DFT results

[r2SCAN+rVV10] an SnS-type monolayer of GeS, at -2% strain along the armchair axis with the other axis held, uniform polarization reversal at fixed lattice, s is the path length over all atoms (remark: not checked against measurements): polar metal displacement u_armchair at s = 0.2 Å = 0.55 Å, polar metal displacement u_armchair at s = 0.41 Å = 0.40 Å, polar metal displacement u_armchair at s = 0.64 Å = 0.23 Å, polar metal displacement u_armchair at s = 1.02 Å = 0.02 Å, polar metal displacement u_armchair at s = 1.35 Å = 0.00 Å